Within HSE06 (relaxed in HSE06), interstitial H in amorphous InGaZnO4 of low density (5.53 g/cm³) (168-atom sample no. 1, Fermi level at the conduction band minimum, against ½H2) (remark: a learned potential made the glass; not checked against measurements; includes a lasting rearrangement of the glass) is found to have a formation energy at the energetically preferred site for a hydroxyl beside a pair of trapped electrons, net charge -1 of -0.18 eV.
A nearest-neighbor Oᵢ–Hf_Si pair in low quartz (silicon dioxide) (charge -1, spin 1/2, about C1 symmetry, nucleus: Hf with 5 O at 1.94 to 2.05 Å, part of the defect, 2.04 Å from the atom with the most spin) was studied in DFT-HSE06, where its site spin magnetisation (Voronoi-cell integration) equals -0.019 electrons, its Ns↑ − Ns↓ in the atom's PAW sphere equals -0.001 electrons, its l = 1 component of the spin population in the atom's PAW sphere equals -0.001 electrons and its d-orbital spin population in the atom's PAW sphere equals -0.018 electrons.